First-principles data

With B2GP-PLYP-D3(BJ)//ωB97X-D3(BJ), we obtain for the gas-phase dissociative ionization e⁻ + HfI(NMe2) → Hf(NMe2)⁺ + I + 2 e⁻ (remark: not checked against measurements) a reaction threshold energy from thermochemistry at 0 K of 9.65 eV.
With r2SCAN-D4//ωB97X-D3(BJ), we obtain for the gas-phase EI fragmentation SiHClBrI + e⁻ → [SiClBrI]⁺ + H + 2e⁻ (remark: not checked against measurements) a reaction threshold energy from thermochemistry at 0 K of 11.12 eV.
Calculations on electron-impact ion-pair formation from gas-phase V(NH<sub>2</sub>) giving V⁺ + NH<sub>2</sub>⁻ with PBE0-D3(BJ)//ωB97X-D3(BJ) (remark: not checked against measurements) yield a reaction threshold energy from thermochemistry at 0 K of 9.61 eV.
Calculations on the gas-phase dissociative ionization e⁻ + FeCp(SiH3)(CO) → Fe(SiH3)(CO)⁺ + Cp + 2 e⁻ with PBE0-D3(BJ)//ωB97X-D3(BJ) (remark: not checked against measurements; a ground state's spin is unsure) yield a reaction threshold energy from thermochemistry at 0 K of 10.76 eV.
With r2SCAN-D4//ωB97X-D3(BJ), we obtain for the gas-phase dissociative ionization e⁻ + tBuF → tBu⁺ + F + 2 e⁻ (parent molecule: tert-butyl fluoride) a reaction threshold energy from thermochemistry at 0 K of 11.53 eV.
With CCSD(T)//ωB97X-D3(BJ), we obtain for the CFCl + H⁺ + 2e⁻ channel in the electron ionization of gas-phase CHFCl (remark: not checked against measurements) a reaction threshold energy from thermochemistry at 0 K of 16.77 eV.
Calculations on the gas-phase dissociative ionization e⁻ + SiCl2I2 → SiCl2I + I⁺ + 2 e⁻ with B2GP-PLYP-D3(BJ)//ωB97X-D3(BJ) (remark: not checked against measurements) yield a reaction threshold energy from thermochemistry at 0 K of 13.24 eV.
Calculations on the Ir(CO)<sub>2</sub>⁻ + CO⁺ ion-pair channel of gas-phase Ir(CO)<sub>3</sub> under electron impact with ωB97M-V//ωB97X-D3(BJ) (remark: not checked against measurements; unsure, as CCSD(T) disagrees) yield a reaction threshold energy from thermochemistry at 0 K of 13.79 eV.
With PBE0-D3(BJ)//ωB97X-D3(BJ), we obtain for the gas-phase dissociative ionization e⁻ + 1-C4F8 → CF2CFCF2CF2⁺ + F + 2 e⁻ (parent molecule: octafluoro-1-butene) a reaction threshold energy from thermochemistry at 0 K of 13.75 eV.
With r2SCAN-D4//ωB97X-D3(BJ), we obtain for the gas-phase dissociative electron attachment e⁻ + SeMe(NHMe) → SeMe⁻ + NHMe (remark: not checked against measurements) a reaction threshold energy from thermochemistry at 0 K of 0.37 eV.
Calculations on the gas-phase dissociative electron attachment e⁻ + tBu → CMe2 + CH3⁻ (parent molecule: tert-butyl radical) with ωB97M-V//ωB97X-D3(BJ) (remark: not checked against measurements; a ground state's spin is unsure) yield a reaction threshold energy from thermochemistry at 0 K of 3.89 eV.
With PBE0-D3(BJ)//ωB97X-D3(BJ), we obtain for the gas-phase ion-pair formation e⁻ + C2F5CH=CH2 → CF3CF2CHCH⁺ (rearranged) + H⁻ + e⁻ (parent molecule: 3,3,4,4,4-pentafluoro-1-butene) (remark: not checked against measurements) a reaction threshold energy from thermochemistry at 0 K of 12.46 eV.
Calculations on the gas-phase ion-pair formation e⁻ + SiHMe → SiH⁺ + CH3⁻ + e⁻ with PBE0-D3(BJ)//ωB97X-D3(BJ) (remark: not checked against measurements) yield a reaction threshold energy from thermochemistry at 0 K of 11.20 eV.
With ωB97M-V//ωB97X-D3(BJ), we obtain for the gas-phase ion-pair formation e⁻ + ZnEt2(NH3) → ZnEt(NH3)⁺ + C2H5⁻ + e⁻ (remark: not checked against measurements) a reaction threshold energy from thermochemistry at 0 K of 8.06 eV.
With B2GP-PLYP-D3(BJ)//ωB97X-D3(BJ), we obtain for the process e⁻ + TaCl<sub>3</sub>(OH) → TaCl<sub>3</sub> + OH⁻ (dissociative attachment, gas phase) (remark: not checked against measurements; a ground state's spin is unsure) a reaction threshold energy from thermochemistry at 0 K of 3.18 eV.
With B2GP-PLYP-D3(BJ)//ωB97X-D3(BJ), we obtain for the SiHClI + F⁺ + 2e⁻ channel in the electron ionization of gas-phase SiHFClI (remark: not checked against measurements) a reaction threshold energy from thermochemistry at 0 K of 23.77 eV.
With ωB97M-V//ωB97X-D3(BJ), we obtain for the gas-phase dissociative ionization e⁻ + Mo(NtBu)Me → MoMe⁺ + NtBu + 2 e⁻ (remark: not checked against measurements) a reaction threshold energy from thermochemistry at 0 K of 11.27 eV.
Calculations on the gas-phase ion-pair formation e⁻ + SiBr2I → SiBr2⁺ + I⁻ + e⁻ with CCSD(T)//ωB97X-D3(BJ) (remark: not checked against measurements) yield a reaction threshold energy from thermochemistry at 0 K of 7.67 eV.
With B2GP-PLYP-D3(BJ)//ωB97X-D3(BJ), we obtain for the gas-phase dissociative ionization e⁻ + 1,3-C4H6 → CH2CHCCH2⁺ + H + 2 e⁻ (parent molecule: 1,3-butadiene) (remark: this method's mean absolute error is over its lab check's limit) a reaction threshold energy from thermochemistry at 0 K of 11.62 eV.
Calculations on the gas-phase dissociative ionization e⁻ + nBuSH → CH2CH2SH + C2H5⁺ + 2 e⁻ (parent molecule: 1-butanethiol) with B2GP-PLYP-D3(BJ)//ωB97X-D3(BJ) (remark: not checked against measurements) yield a reaction threshold energy from thermochemistry at 0 K of 11.67 eV.
With PBE0-D3(BJ)//ωB97X-D3(BJ), we obtain for dissociative electron attachment to gas-phase ZrCl<sub>3</sub>(O<sub>2</sub>CH) yielding ZrCl<sub>2</sub>(O<sub>2</sub>CH)⁻ + Cl (remark: not checked against measurements; a ground state's spin is unsure) a reaction threshold energy from thermochemistry at 0 K of 3.64 eV.
Calculations on the gas-phase dissociative electron attachment e⁻ + GaMe2Br → GaMeBr + CH3⁻ with ωB97M-V//ωB97X-D3(BJ) (remark: not checked against measurements) yield a reaction threshold energy from thermochemistry at 0 K of 3.12 eV.
With r2SCAN-D4//ωB97X-D3(BJ), we obtain for the gas-phase dissociative ionization e⁻ + InMe(SMe) → InMe⁺ + SMe + 2 e⁻ (remark: not checked against measurements) a reaction threshold energy from thermochemistry at 0 K of 8.95 eV.
With ωB97M-V//ωB97X-D3(BJ), we obtain for the gas-phase dissociative ionization e⁻ + TiCl4(SMe2) → TiCl3(SMe2) + Cl⁺ + 2 e⁻ (remark: not checked against measurements) a reaction threshold energy from thermochemistry at 0 K of 15.99 eV.